At the DD-PBE0 level, amorphous indium gallium zinc oxide (In:Ga:Zn = 1:1:2 in atomic ratio) with interstitial hydrogen (EF = E_CBM, μ = ½E(H2)) (remark: a learned potential made the glass; not checked against measurements) shows a formation energy standard deviation among defect sites, charge +1 of 0.23 eV and a standard deviation of the formation energy over sites in charge state -1 (only hydride configurations counted for charge -1) of 0.29 eV.

At the DD-PBE0 level, F interstitial in amorphous In-Zn-O (In:Zn = 1:3) (EF = E_CBM, μ = ½E(F2)) (remark: a learned potential made the glass; not checked against measurements) shows a formation energy standard deviation among defect sites, charge -1 of 0.20 eV.

At the HSE06 level, an O vacancy filled by one H in amorphous In-Ga-Zn oxide, In:Ga:Zn atomic ratio 10:1:1 (Fermi level at the CB minimum, reservoirs ½O2 and ½H2) (remark: a learned potential made the glass; not checked against measurements; some of its traps are shallow in r2SCAN, and may ionise in a larger cell) shows a formation energy standard deviation among defect sites, charge -1 of 0.77 eV.

According to DD-PBE0, chlorine substituting for oxygen in amorphous InGaZnO4 (Fermi level at the CB minimum, reservoirs ½Cl2 and ½O2) (remark: a learned potential made the glass; not checked against measurements; some of its traps are shallow in r2SCAN, and may ionise in a larger cell) has a formation energy standard deviation among defect sites, charge -1 of 0.65 eV.

At the DD-PBE0 level, one Cl atom replacing one O atom in amorphous In-Ga oxide (In:Ga atomic ratio 1:1) (Fermi level at the CB minimum, reservoirs ½Cl2 and ½O2) (remark: a learned potential made the glass; not checked against measurements) shows a formation energy standard deviation among defect sites, charge +1 of 0.26 eV.

According to HISS, oxygen vacancy (V_O) in amorphous indium gallium zinc oxide with In:Ga:Zn = 2:1:3 (EF = E_CBM, μ = ½E(O2)) (remark: a learned potential made the glass; not checked against measurements) has a formation energy standard deviation among defect sites, charge +2 of 0.70 eV.

At the r²SCAN level, H interstitial in amorphous In-Zn-O (In:Zn = 5:1) (EF = E_CBM, μ = ½E(H2)) (remark: a learned potential made the glass; not checked against measurements; some of its traps are shallow in r2SCAN, and may ionise in a larger cell) shows a formation energy standard deviation among defect sites, charge -1 of 0.45 eV.

According to HSE06, substitutional N at the O site in a-InGaZnO with In:Ga:Zn = 2:1:1 (Fermi level at the CB minimum, reservoirs ½N2 and ½O2) (remark: a learned potential made the glass; not checked against measurements, and a related check on crystals missed; a single hole may be bound too weakly) has a formation energy standard deviation among defect sites, charge 0 of 0.22 eV.

According to r²SCAN, substitutional Cl at the O site in a-InGaZnO with In:Ga:Zn = 1:3:6 (Fermi level at the CB minimum, reservoirs ½Cl2 and ½O2) (remark: a learned potential made the glass; not checked against measurements; some of its traps are shallow in r2SCAN, and may ionise in a larger cell) has a formation energy standard deviation among defect sites, charge -1 of 0.93 eV.

At the DD-PBE0 level, interstitial H in amorphous Ga2O3 (Fermi level at the conduction band minimum, against ½H2) (remark: a learned potential made the glass; not checked against measurements) shows a formation energy standard deviation among defect sites, charge +1 of 0.20 eV, a formation energy standard deviation among defect sites, charge -1 of 0.36 eV and a standard deviation of the formation energy over sites in charge state -1 (only hydride configurations counted for charge -1) of 0.37 eV.

At the DD-PBE0 level, interstitial H in amorphous Ga-Zn oxide (Ga:Zn = 2:1) (Fermi level at the conduction band minimum, against ½H2) (remark: a learned potential made the glass; not checked against measurements) shows a formation energy standard deviation among defect sites, charge +1 of 0.25 eV, a formation energy standard deviation among defect sites, charge -1 of 0.40 eV and a standard deviation of the formation energy over sites in charge state -1 (only hydride configurations counted for charge -1) of 0.36 eV.

According to HISS, H interstitial in amorphous In-Ga-O (In:Ga = 1:2) (EF = E_CBM, μ = ½E(H2)) (remark: a learned potential made the glass; not checked against measurements; some of its traps are shallow in r2SCAN, and may ionise in a larger cell) has a formation energy standard deviation among defect sites, charge -1 of 0.41 eV.

According to DD-PBE0, interstitial O in amorphous In-Ga-Zn oxide (In:Ga:Zn = 4:2:3) (Fermi level at the conduction band minimum, against ½O2) (remark: a learned potential made the glass; not checked against measurements, and a related check on crystals missed) has a formation energy standard deviation among defect sites, charge 0 of 0.18 eV and a formation energy standard deviation among defect sites, charge -2 of 0.53 eV.

According to DD-PBE0, amorphous indium gallium zinc oxide (In:Ga:Zn = 1:4:1 in atomic ratio) with interstitial chlorine (EF = E_CBM, μ = ½E(Cl2)) (remark: a learned potential made the glass; not checked against measurements) has a formation energy standard deviation among defect sites, charge -1 of 0.45 eV.

At the HISS level, amorphous indium gallium zinc oxide (In:Ga:Zn = 3:2:1 in atomic ratio) with interstitial hydrogen (EF = E_CBM, μ = ½E(H2)) (remark: a learned potential made the glass; not checked against measurements) shows a formation energy standard deviation among defect sites, charge +1 of 0.27 eV and a standard deviation of the formation energy over sites in charge state -1 (only hydride configurations counted for charge -1) of 0.34 eV.

According to HSE06 (relaxed in HSE06), an O vacancy in amorphous In-Zn oxide (In:Zn = 1:1) (Fermi level at the conduction band minimum, against ½O2) (remark: a learned potential made the glass; not checked against measurements; some of its traps are shallow in r2SCAN, and may ionise in a larger cell) has a formation energy standard deviation among defect sites, charge 0 of 0.35 eV.

At the HISS level, an O vacancy in amorphous In-Ga-Zn oxide (In:Ga:Zn = 3:1:2) (Fermi level at the conduction band minimum, against ½O2) (remark: a learned potential made the glass; not checked against measurements; some of its traps are shallow in r2SCAN, and may ionise in a larger cell) shows a formation energy standard deviation among defect sites, charge 0 of 0.44 eV.

According to r²SCAN, substitutional F at the O site in a-InGaZnO with In:Ga:Zn = 2:2:1 (Fermi level at the CB minimum, reservoirs ½F2 and ½O2) (remark: a learned potential made the glass; not checked against measurements; some sites trap no further electrons) has a formation energy standard deviation among defect sites, charge +1 of 0.25 eV.

According to DD-PBE0, an O vacancy filled by one H in amorphous In-Ga-Zn oxide, In:Ga:Zn atomic ratio 2:1:2 (Fermi level at the CB minimum, reservoirs ½O2 and ½H2) (remark: a learned potential made the glass; not checked against measurements) has a formation energy standard deviation among defect sites, charge +1 of 0.35 eV.

According to DD-PBE0, an O vacancy holding two H in amorphous In-Ga oxide (In:Ga = 2:1) (Fermi level at the conduction band minimum, against ½O2 and ½H2) (remark: a learned potential made the glass; not checked against measurements) has a formation energy standard deviation among defect sites, charge +2 of 0.41 eV and a formation energy standard deviation among defect sites, charge 0 of 0.16 eV.

At the DD-PBE0 level, amorphous indium gallium zinc oxide (In:Ga:Zn = 2:3:1 in atomic ratio) with interstitial hydrogen (EF = E_CBM, μ = ½E(H2)) (remark: a learned potential made the glass; not checked against measurements; some of its traps are shallow in r2SCAN, and may ionise in a larger cell) shows a formation energy standard deviation among defect sites, charge -1 of 0.47 eV.